Computed values

Formula & Case & Method & Remark & Result \\
\hline
W(110) with 0.9×10¹⁴ Cl/cm² on its terrace & etch step *WCl2 + *Cl → WCl3(g) (the W is an adatom, and takes Cl from the terrace), 1.13 nm² surface cell & transition-state theory on rev-vdW-DF2//r2SCAN+rVV10 & not checked against measurements; a higher saddle may lie on the way; the products lie above the transition state & log10 k for crossing the barrier at 25 °C (k in s⁻¹) -9.2; log10 k for crossing the barrier at 250 °C (k in s⁻¹) 0.4; log10 k for crossing the barrier at 600 °C (k in s⁻¹) 5.5 \\
copper substituting for gallium near the interface of amorphous HfO$_2$ on amorphous InGaZnO$_4$ & 3.1 Å from interface 1 on the amorphous InGaZnO$_4$ side & HISS & one site in one model; shallow levels aren't counted & stable charge state q at E$_F$ = E$_V$ (amorphous InGaZnO$_4$) 0.00 e; equilibrium defect charge in the n-type limit, E$_F$ = E$_C$ of amorphous InGaZnO$_4$ -1 e \\
oxidation of the silicon model compound SiH(SiH$_3$)(OH)–H at the Si–H bond with HO$_2$⁻ in water & with 3 extra water molecules treated explicitly, 1 mol L⁻¹ etchant, oxidation via a multistep mechanism & r2SCAN-D4/SMD//B3LYP-D4 & this method missed its lab check & Δ‡G at 25 °C (greatest increase from the reactants or any preceding local minimum) 31.2 kJ/mol; base-10 logarithm of the per-bond Eyring rate in s⁻¹ at 25 °C and an etchant concentration of 1 mol L⁻¹ 7.3 \\
periclase (magnesium oxide) & sodium-gallium pair ($\mathrm{Na_{Mg}}$–$\mathrm{Ga_{Mg}}$), charge -1, spin 1/2, about C2v symmetry, nucleus: Mg with 6 O at 2.07 to 2.14 Å, 4.15 Å from the atom with the most spin, mean of 2 alike & DD-PBE0 on HSE06 geometries & this charge is never the stable one & ²⁵Mg quadrupolar coupling constant C$_Q$ -1.67 MHz; net unpaired spin inside the atomic Voronoi polyhedron 0.009 electrons \\